First-principles data

HSE06 hybrid DFT predicts that the hydrogen interstitial (H_i) in the vicinity of the Si(001)–SiO₂ interface (structural model 2) (1.1 Å into the Si from interface 1, bonded to 2 Si at charge +1, bonded to 1 Si at charge -1) (remark: one site in one model; its depth differs with its charge) has a net spin moment (charge state -1) of 0.00 μB, a length of the H atom's shortest bond, to Si (charge state -1) of 1.631 Å and an intrinsic atomic orbital (IAO) charge of the H atom (charge state -1) of -0.23 e. HSE06 hybrid DFT predicts that C_Al defect near the interface between amorphous Al₂O₃ and the amorphous InGa₃Zn₂O₈ beneath it (0.6 Å into the amorphous InGa3Zn2O8 from interface 1, at a site bonded to 5 O) (remark: one site in one model) has a net spin moment (charge state +1) of 0.00 μB, a length of the C atom's shortest bond, to O (charge state +1) of 1.232 Å and an intrinsic atomic orbital (IAO) charge of the C atom (charge state +1) of 0.76 e. HSE06 hybrid DFT predicts that an N vacancy with added 2 H near the interface of pseudomorphic Al0.25Ga0.75N on GaN(0001) (1.0 Å into the Al0.25Ga0.75N from interface 1, the Ga face, (0001), of GaN against Al0.25Ga0.75N) (remark: one site in one model) has a net spin moment (charge state +2) of 1 μB and a largest Hirshfeld spin of one atom, on Ga (charge state +2) of 0.24 μB. HSE06 hybrid DFT gives a Ge vacancy near the interface of pseudomorphic Si on Si0.75Ge0.25(001) (2.1 Å into the Si0.75Ge0.25 from interface 1, at a site bonded to 4 Si) (remark: one site in one model) a net spin moment (charge state +2) of 0.00 μB and a shortest distance across the vacancy, Si-Si (charge state +2) of 3.91 Å.